Simulation summary

DFT (r2SCAN) run on CsCoF4 [P4/mmm] finished: formation energy = -2.55 eV/atom
r2SCAN+rVV10 run on HfSnF6 [C2/m] finished: formation energy = -3.40 eV/atom
DFT (r2SCAN) run on ZrOsGe [P-62m] finished: formation energy = -0.69 eV/atom
r2SCAN0 run on BeSiO3 [Ama2] finished: formation energy = -2.96 eV/atom
r2SCAN+rVV10 run on K2Pb2S3 [I2_13] finished: formation energy = -0.95 eV/atom
r2SCAN+D4 run on (AsCl4)(BrCl2) [P-42_1m] finished: formation energy = -0.51 eV/atom
r2SCAN+U run on Na4Fe3F12 [P1] finished: formation energy = -2.79 eV/atom
DFT (r2SCAN) run on Ta2ZnAl3 [R-3m] finished: formation energy = -0.32 eV/atom